Computed values

Sc2Mn2CSi2 [I4/mmm], (100) surface, 9.4 Å film; DFT-r2SCAN (remark: doubtful); work function 3.89 eV
WRu₂Ga(110) [P4/mmm, #123], 6.3 Å thick film; DFT (LDA); work function 5.07 eV
CuGa2Te4, (101) film, about 10 Å thick (on the ordered crystal's own axes); v2-sregTM; work function 5.15 eV
TaRuRhGe, (100) film, about 8 Å thick; SCAN+rVV10; work function 4.73 eV
Pd₄Te(110) [P4̄2₁c, #114], 11.4 Å thick film; r2SCAN+SOC; work function 4.59 eV
Cu₅Al, film, in (101̄0) orientation,, ~8 Å thick ({11-20} of the parent hexagonal lattice); DFT-PBEsol; work function 4.64 eV
Ag₄Zn₅(100) [I4/mmm, #139], 16.5 Å thick film; DFT-r2SCAN; work function 4.18 eV
Heusler HfPd₂Sn(110) [Fm3̄m, #225], 11.5 Å thick film; DFT-r2SCAN; work function 4.33 eV
AuSn, (110) film, about 15 Å thick; DFT (LDA); work function 4.55 eV
Co₂PdAl₃(110) [P4/mmm, #123], 5.9 Å thick film; HSE12s (remark: doubtful); work function 4.68 eV
Ca₂Ni(010) [Pnma, #62], 9.9 Å thick film; OFR2; work function 2.95 eV
MoGeO2 [R-3m], (11-20) surface, 4.2 Å film; r2SCAN+rVV10; work function 3.84 eV
Mg2ScZn [P4mm], (110) surface, 17.8 Å film; DFT (LDA); work function 3.73 eV
Ca₂W₂N₅(001) [C2/m, #12], 5.7 Å thick film; r2SCAN+D3(BJ); work function 2.36 eV
Ba₂PdGe(112̄0) [R3m, #160], 4.5 Å thick film; DFT-HSE06; work function 2.68 eV
CoCu4Al5 [C2/m], (100) surface, 15.0 Å film; DFT-PBEsol; work function 4.22 eV
YCo₂Si₂(100) [I4/mmm, #139], 9.6 Å thick film; DFT-HSE06; work function 4.17 eV
Ti₃CN₂(100) [P4/nmm, #129], 9.0 Å thick film; BEEF-vdW; work function 3.60 eV
Nb2IrAl3 [P63/mmc], (10-10) surface, 8.9 Å film; DFT-PBEsol; work function 3.98 eV
chromium dinitride (CrN₂) [P6̄m2, #187], (112̄0) surface plane, 6.7 Å thick film; DFT-PBEsol; work function 3.50 eV
InGa₃Se₄, neutral Ga monovacancy (site 1 of 3) in a sheet, periodic cell with 32 atoms; DFT-PBEsol (remark: doubtful); work function 5.67 eV
Ta₃WMo(110) [C2/m, #12], 8.6 Å thick film; BEEF-vdW; work function 4.47 eV
ruthenium monoboride (RuB), film, in (101̄0) orientation,, ca. 12 Å thick, outermost boron exchanged for gallium; DFT-r2SCAN; work function 4.18 eV
Co5Pd3 [P3m1], (11-20) surface, 3.9 Å film; HISS (remark: doubtful: the run may have ended in a false, metastable or unconverged electronic or spin state); work function 4.39 eV